{"compound": "H2 adsorbed on Ru(0001) precovered with 9.8 NH per nm²", "system": "1.02 nm² cell", "method": "rev-vdW-DF2", "remark": "a rough estimate, and no saddle", "ΔE_pen of the molecule through the layer, relative to the free gas-phase molecule [eV]": 0.31}
{"compound": "PtCl2(CO)2 on PtSi(011) (axes b < a < c), Si termination, precovered with 5.7 Cl per nm²", "system": "1.58 nm² cell", "method": "RPBE//rev-vdW-DF2", "remark": "a rough estimate, and no saddle; the path's top lies elsewhere", "ΔE_pen of the molecule through the layer, relative to the free gas-phase molecule [eV]": 2.60}
{"compound": "adsorbed Ni(CH2CHCH2)2 on the Ni-terminated δ-phase Ni2Si(100) slab (lattice parameters b < a < c) with a preadsorbed CH3 coverage of 6.7 nm⁻²", "system": "1.05 nm² cell", "method": "optB88-vdW//rev-vdW-DF2", "remark": "a rough estimate, and no saddle; the path's top lies elsewhere", "ΔE_pen of the molecule through the layer, relative to the free gas-phase molecule [eV]": 0.91}
{"compound": "IrCl(CO)3 on IrSi(011) (axes b < a < c), Si termination, precovered with 7.6 I per nm²", "system": "1.57 nm² cell", "method": "RPBE//rev-vdW-DF2", "remark": "a rough estimate, and no saddle", "ΔE_pen of the molecule through the layer, relative to the free gas-phase molecule [eV]": 3.43}
{"compound": "AlI3(ads) on θ-CuAl2(001) (Al-term., 8.2 Cl/nm² preadsorbed)", "system": "1.46 nm² cell", "method": "rev-vdW-DF2", "remark": "a rough estimate, and no saddle", "ΔE_pen of the molecule through the layer, relative to the free gas-phase molecule [eV]": 0.17}
{"compound": "Al(N(CH3)2)3 adsorbed on Al/Sc-terminated Al3Sc(111) precovered with 2.0 acac per nm²", "system": "2.03 nm² cell, acac: acetylacetonate", "method": "optB88-vdW//rev-vdW-DF2", "remark": "a rough estimate, and no saddle; the path's top lies elsewhere", "ΔE_pen of the molecule through the layer, relative to the free gas-phase molecule [eV]": 0.04}